Formula; Symmetry; Method; Result
triclinic Ca2WN3; P-1, triclinic; r2SCAN meta-GGA; formation energy from the elements -1.12 eV atom⁻¹
Rh7Sn3B2; Cmmm; r2SCAN meta-GGA; ρλ product along the least favorable axis 60.8 ×10⁻¹⁶ Ω m²
Tl2AsF5; Cmcm; r2SCAN+rVV10; "minimum arsenic–fluorine bond distance d_min 1.79 Å; minimum thallium–fluorine bond distance d_min 2.72 Å"
tetragonal Ba2Ag4Au3In; P-4m2, tetragonal; r2SCAN meta-GGA; "reflectivity at 450 nm 50 %; reflectivity at 550 nm 60 %; reflectivity at 633 nm 70 %; reflectivity at 650 nm 71 %"
Sr2Ni(SeO3)2Cl2; P21/c; HSE06 hybrid DFT; theoretical band gap 5.00 eV
monoclinic SrS2 (strontium disulfide); C2/c, monoclinic; r2SCAN+rVV10; me* 0.40 m0
trigonal Mg3PtCu2; P-3m1, trigonal; r2SCAN meta-GGA; "interband ε2 at 0.5 eV 80; interband ε2 at 0.75 eV 34; interband ε2 at 1 eV 32; interband ε2 at 1.25 eV 17; interband ε2 at 1.5 eV 14; interband ε2 at 2 eV 12"
orthorhombic FePS; Pmn2_1, orthorhombic; r2SCAN meta-GGA; formation energy from the elements -0.48 eV atom⁻¹